Simulation summary

crystal  system  theory  remark  Bader charge on N in the ground state [e]
clean Rh(111) surface  N atom (in a molecule with no bond to the surface; bonded to 2 C and Si) of intact adsorbed SiH3(NiPr2), areal coverage of 1.01 per square nanometer  r2SCAN on r2SCAN+rVV10 geometries  at best metastable, as a reacted form is lower  -1.55